{"compound": "Si dangling bond (backed by two Si and one O) with As in place of the Si near the interface of SiO2 on Si0.75Ge0.25(001) strained to Si", "system": "Si₀.₇₅Ge₀.₂₅ side of interface 2, d = 0.8 Å", "method": "HSE06", "remark": "one site in one model; this method missed its lab check", "isotropic As-75 hyperfine coupling of the atom with the most spin (charge state -1) [MHz]": 43.2}
{"compound": "V_As with 2 H added near the interface of Al₂O₃ on Ga-terminated GaAs(001)", "system": "1.7 Å into the GaAs from interface 1, its upper cation-terminated (001) face against Al₂O₃", "method": "HSE06", "remark": "one site in one model; the passivant doesn't stay bonded at the defect; the defect moves or rebonds away from this site; its depth differs with its charge; this method missed its lab check", "isotropic As-75 hyperfine coupling of the atom with the most spin (charge state +2) [MHz]": 321.1}